[r²SCAN] In2 N4 Sc1 Y1 in P4mm, #99, +2% biaxial strain in the (001) plane, other dimensions held: lowest Γ-point phonon frequency excluding acoustic modes (imaginary reported as negative) = -42.74 cm^-1
[optB88-vdW] Mo2IrRh in P4/mmm: lowest Γ-point phonon frequency excluding acoustic modes (imaginary reported as negative) = 106.0 cm^-1